formula & symmetry & functional & result \\
\hline
GeSSb & No. 52 & HSE06 & calculated bandgap 2.0 eV \\
CaNi₂O₁₈P₄V₂ & No. 26 & r2SCAN+U & opposite-spin valence band edge below the VBM 0.16 eV; energy of the other spin channel's band edge above the conduction band minimum 0.12 eV \\